At the RPBE level, an ordered alloy formed by replacing 1 out of every 16 Mo atoms with Ga in Mo (Im-3m, cubic) (uncharged Mo<sub>15</sub>Ga ordered cell, symmetry Pm-3m) shows a lattice constant a<sub>avg</sub> expressed for the parent unit cell of 3.173 Å.